Calculated properties

Calculations on Ba8Pd2Pt3 intermetallic [#12] with DFT-r2SCAN yield a formation energy of -0.64 eV/atom.

Calculations on Cu2GeO3 [#44] with DFT-r2SCAN yield a quadrupole coupling size (Ge) of 24.4 MHz and a highest NQR line (Ge) of 3.81 MHz.

With r2SCAN+U, we obtain for the strontium yttrium iron oxide Sr3YFe2O9 [#164] a mean Bader basin volume (Sr) of 16.2 Å³, a mean Bader basin volume (Y) of 11.3 Å³, a mean Bader basin volume (Fe) of 6.5 Å³ and a mean Bader basin volume (O) of 12.9 Å³.

Calculations on the manganese indium fluoride MnIn2F6 [#2] with r2SCAN+U yield a bulk modulus of 60 GPa.

With DFT-r2SCAN, we obtain for MnTlAs3S6 [#159] a nearest neighbours (As–S) of 2.23 Å, a nearest neighbours (Mn–S) of 2.60 Å and a nearest neighbours (Tl–S) of 3.20 Å.

With DFT-r2SCAN, we obtain for the scandium vanadium gallium nitride Sc2VGaN [#123] a unscreened plasma energy of free electrons of 2.55 eV, a least unscreened plasma energy over polarisations of 2.42 eV, a lowest plasmon of 14.80 eV, a sunlight absorbed by an opaque piece of 51 %, a daylight through a 10 nm film of 20 % and a width of hyperbolic range of 0.00 eV.

Calculations on Pd5Pt4Ga4 intermetallic [#87] with DFT-r2SCAN yield an interband ε2 (0.5 eV) of 85, an interband ε2 (0.75 eV) of 42, an interband ε2 (1 eV) of 33, an interband ε2 (1.25 eV) of 28, an interband ε2 (1.5 eV) of 23 and an interband ε2 (2 eV) of 17.

With r2SCAN+rVV10, we obtain for SrTlPS4 [#62] a gap slope with pressure of -126 meV/GPa, a calculated gap slope with log volume of 3.52 eV, a calculated least direct gap slope with log volume of 3.54 eV and a hydrostatic bulk modulus of 27.9 GPa.